Mo4 Si3 V1(110) (space group I4/mcm, No. 140) by r2SCAN -> E_vac − EF 4.79 eV
Cu1 Hg2 Te3(130) (space group Imm2, No. 44) by r²SCAN+rVV10 -> E_vac − EF 5.23 eV
Ge4 Sc5(010) (space group Pnma, No. 62) by r2SCAN -> E_vac − EF 4.88 eV
Sb1 Te3(210) (space group P4/mmm, No. 123) by r²SCAN+rVV10 -> E_vac − EF 4.65 eV
Fe5Al2B (space group I4/mcm), (411) surface by r2SCAN -> E_vac − EF 4.49 eV
NaLi2Pb3 (space group P6/mmm), (20-21) surface by r2SCAN -> E_vac − EF 3.42 eV
Cu1 Ge3 Sc3(001) (space group C2/m, No. 12) by r2SCAN -> E_vac − EF 4.49 eV
Ge3 Nb1 Ti4(111) (space group I4/mcm, No. 140) by r2SCAN -> E_vac − EF 4.15 eV
Au8 Mn1(110) (space group I4/mmm, No. 139) by r²SCAN+rVV10 -> E_vac − EF 4.96 eV
Al1 Fe3 Nb2(10-12) (space group P6_3/mmc, No. 194) by r2SCAN -> E_vac − EF 3.91 eV
TaMo (space group Cmmm), (010) surface by r2SCAN -> E_vac − EF 4.76 eV
V4SiN3 (space group P63/mmc), (10-12) surface by PBEsol -> E_vac − EF 3.88 eV